Calculated properties

rVV10 gives hexagonal NbCuAg (No. 194) a mean atomic volume of 16 Å³ per atom.